[a mean-field microkinetic model on rev-vdW-DF2 (worse than guessing on published processes)] thermal ALD of Mo on Mo(110) using Mo(PhMe)2 followed by O2, doses: 10 Pa for 2 s then 100 Pa for 10 s, with 5 s purges (remark: this model missed its lab check; depends on steps whose barriers are unknown; the model has no sink for the precursor's carbon, so any that stays limits growth; saturation is unsure, as dense layers rebuild the surface; self-limited growth): net number of Mo atoms deposited per unit area per cycle at 400 °C = 1.2 atoms/nm²
[a mean-field microkinetic model on r2SCAN+rVV10//rev-vdW-DF2 (worse than guessing on published processes)] thermal ALD of Mo3Si on Si-terminated Mo3Si(110) from Mo((CH3)3CN)2(N(CH3)2)2, then Si3H8, doses: 10 Pa for 2 s then 100 Pa for 10 s, with 5 s purges (remark: this model missed its lab check; growth from the precursor alone may be false; the model has no sink for the precursor's carbon, so any that stays limits growth; saturation is unsure, as dense layers rebuild the surface; no growth of Mo3Si, with solid Si3N4 favoured; that may be false, as this functional puts deposition too far uphill): net number of Mo atoms deposited per unit area per cycle at 200 °C = 0.00 atoms/nm², net number of Si atoms deposited per unit area per cycle at 200 °C = 0.00 atoms/nm²